{"compound": "Fe5Nb(PO4)6", "space_group": "R3", "method": "r²SCAN+U", "remark": "the magnetic order is undecided", "magnetic moment [μB per atom]": 0.14}